Computed values

[DFT-r2SCAN] Gd4Hf3O12 (P-1): m_e* at 5° from the (010) plane normal = 2.6 m_0, electron effective mass at 28° from the a axis = 4.0 m_0, m_e* at 31° from the ab-plane normal = 6.1 m_0